At the r²SCAN+rVV10 level, BiHg3Cs(103) in I4mm, No. 107 (remark: perhaps lowered by a distortion) shows a surface energy per unit area of 0.37 J/m^2. According to HSE06 with spin-orbit coupling where it matters, at 300 K, Al3CuAs2Se2 in P-4m2, No. 115 has a hole density-of-states effective mass (HSE06) of 0.79 m_e. According to r²SCAN+U, double perovskite CoSr2TeO6 has a wavenumber of the softest optical phonon of 71 cm⁻¹. According to Boltzmann equation in r²SCAN, SnZrO4 in Cmmm, No. 65 has an off-diagonal fraction κ_OD/κ_L at 300 K (BTE, r2SCAN) of 1.00 %, a ratio of κ_L in the most conductive direction to that in the least conductive at 300 K (Boltzmann transport, r²SCAN) of 1.62, a minimum over directions of the lattice thermal conductivity κ_l at 300 K from r2SCAN Boltzmann transport of 24.23 W/m-K, a r2SCAN average phonon linewidth-to-frequency ratio at 300 K of 1.3 % and an isotropic average of the lattice thermal conductivity tensor at 300 K (Boltzmann transport, r2SCAN meta-GGA) of 29.77 W/m-K.